Calculated properties

Measurements on KCoF3 (perovskite, Pm-3m) find a density of 3.82 g/cm³. We ran r²SCAN on tetragonal KCoF₃ (P4/mmm) and found that its unit-cell parameter a is 4.019 Å, its mass density is 3.924 g/cm3 and its average distance from each atom to its closest neighbor is 2.180 Å. When orthorhombic HfZrO₄ (Cmmm) (-2% (001) biaxial strain) is calculated with GGA-PBEsol, the cell volume per atom is 12.2 Å3/atom.